Simulation summary

1. a-Ge₃₁Sb₁₃Te₁₇Se₃₉ (at.%): DFT (r2SCAN) (remark: a learned potential made the glass) εs 22.0
2. amorphous Si80Al20 oxynitride with 44% N: DFT (r2SCAN) (remark: a learned potential made the glass) εs 6.64
3. a-(TiO₂)₀.₂₂(TeO₂)₀.₇₈: DFT (r2SCAN) (remark: a learned potential made the glass) εs 26.0
4. a-SiO₀.₃₆₄N₁.₀₉₁: DFT (r2SCAN) (remark: a learned potential made the glass) εs 7.36
5. amorphous Ga24Ge5Sb5Se66: DFT (r2SCAN) (remark: a learned potential made the glass) εs 13.6
6. a-Si₀.₇₁Al₀.₂₉O₁.₁₇₂N₀.₄₅₆: DFT (r2SCAN) (remark: a learned potential made the glass) εs 6.46
7. amorphous Hf51Si49 oxide: DFT (r2SCAN) (remark: a learned potential made the glass) εs 9.21
8. a-Si₀.₉₃Ca₀.₀₇O₁.₄₅₂N₀.₃₁₉: DFT (r2SCAN) (remark: a learned potential made the glass) εs 5.23
9. a-(Ta₂O₅)₀.₂₆₆(TeO₂)₀.₇₃₄: DFT (r2SCAN) (remark: a learned potential made the glass) εs 20.6
10. a-Ge₁₇Se₁₆S₆₇ (at.%): DFT (r2SCAN) (remark: a learned potential made the glass) εs 5.54
11. a-(La₂O₃)₀.₅₄(Y₂O₃)₀.₂₄(Al₂O₃)₀.₂₂: DFT (r2SCAN) (remark: a learned potential made the glass) εs 19.9
12. amorphous Al70Hf13Si9La8 oxynitride with 7% N: DFT (r2SCAN) (remark: a learned potential made the glass) εs 10.2
13. a-La₀.₇₁Al₀.₂Si₀.₀₉O₁.₃₆₇N₀.₁₁₉: DFT (r2SCAN) (remark: a learned potential made the glass) εs 22.3
14. a-(ZrO₂)₀.₇₉(BaO)₀.₂₁: DFT (r2SCAN) (remark: a learned potential made the glass) εs 19.1
15. a-(SiO₂)₀.₅₉₉(BaO)₀.₃₃₂(Al₂O₃)₀.₀₇: DFT (r2SCAN) (remark: a learned potential made the glass) εs 8.39
16. amorphous Al63La37 oxynitride with 17% N: DFT (r2SCAN) (remark: a learned potential made the glass) εs 15.4